Within mBJ, Ag₄Tl₄S₆TeSe [P1, no. 1] is found to have a calculated smallest direct gap of 0.183 eV.

Within HSE06, La₄CoBi₂ [Cmmm, no. 65] is found to have a calculated band gap of 0.00 eV.

Within r²SCAN, Ir₅Pd [P4/mmm, no. 123] is found to have a density of 20.64 g/cm³, a mean distance to the nearest neighbour of 2.691 Å, a lattice constant a of 2.723 Å, a lattice constant c of 11.59 Å and a mean distance from the Ir site to its 12 nearest neighbours of 2.719 Å.

Within rev-vdW-DF2, beta-arsenic telluride (+2.4% uniaxial deformation along [0001]) is found to have an energy relative to the unstrained cell of 1.402 meV/atom and a uniaxial stress, positive in tension of 0.642 GPa.